[DFT-PBEsol] MnPd₂Cu (No. 225) (remark: doubtful): average vF = 6.107 10⁵ m/s
[r²SCAN+rVV10] GdYO₂ (No. 160): average vF = 1.942 10⁵ m/s, largest single-site spin moment (m_max) = 6.901 Bohr magnetons
[DFT-r2SCAN] B2 iron monosilicide: average vF = 1.925 10⁵ m/s, energy per atom referenced to the P213 structure = 3.28 meV/atom
[DFT-r2SCAN] MnCuCd₂ (No. 123), (001)-plane biaxial strain: +2.4% (remark: doubtful): average vF = 6.956 10⁵ m/s
[DFT (LDA)] HfN (P63/mmc) (remark: doubtful): average vF = 5.205 10⁵ m/s
[DFT-r2SCAN] bct indium metal (remark: doubtful): average vF = 14.94 10⁵ m/s
[DFT-PBE] CsCl-type TiFe, +3.6% biaxial strain in (001), no Poisson relaxation: average vF = 3.908 10⁵ m/s, ΔE vs. the undeformed cell = 46.52 meV/atom, mean biaxial stress (tension positive) = 14.71 GPa
[PBE+D3(BJ)] Li₂InSb (No. 123), (001)-plane biaxial strain: +2.4% (remark: doubtful): average vF = 9.045 10⁵ m/s